Relaxed structures from a DFT study of the aqueous cleavage of the Si-Ge bond of SiH2(GeH3)-GeH3 (a cluster model of SiGe) by F⁻; no further explicit waters

They can include metastable forms and fragments. Learned potentials proposed many of the starting structures.

The reactants' complex (1 F, 2 Ge, 8 H and 1 Si atoms, charge -1, singlet), relaxed in B3LYP-D4 in a continuum of water:
12
pbc="F F F"
Ge 1.225 1.528 -0.484
Si -0.126 0.287 1.046
Ge -1.702 -1.071 -0.129
F 2.33 -2.719 -0.544
H 1.979 0.58 -1.439
H 2.265 2.396 0.256
H 0.34 2.463 -1.335
H -0.857 1.231 1.936
H 0.737 -0.568 1.905
H -0.981 -2.023 -1.105
H -2.548 -1.922 0.841
H -2.661 -0.182 -0.948

The products' complex (1 F, 2 Ge, 8 H and 1 Si atoms, charge -1, singlet), relaxed in B3LYP-D4 in a continuum of water:
12
pbc="F F F"
Ge 0.59 0.7 1.347
Si 1.221 -0.753 -0.438
Ge -2.182 -0.006 -1.619
F 2.71 -1.34 0.053
H -0.696 0.198 2.033
H 0.333 2.128 0.826
H 1.703 0.78 2.421
H 0.449 -2.007 -0.586
H 1.574 -0.11 -1.724
H -2.609 -0.935 -0.376
H -0.621 -0.004 -1.14
H -2.472 1.35 -0.798

An intermediate (1 F, 2 Ge, 8 H and 1 Si atoms, charge -1, singlet), relaxed in B3LYP-D4 in a continuum of water:
12
pbc="F F F"
Ge 1.066 1.477 0.154
Si 0.835 -0.905 0.128
Ge -1.723 -0.609 -0.26
F 2.56 -1.19 0.395
H 2.505 2.029 0.359
H 0.2 2.103 1.277
H 0.548 2.098 -1.168
H 0.867 -1.645 -1.165
H 0.479 -1.635 1.378
H -2.518 -1.969 -0.359
H -2.587 0.139 0.826
H -2.233 0.109 -1.567
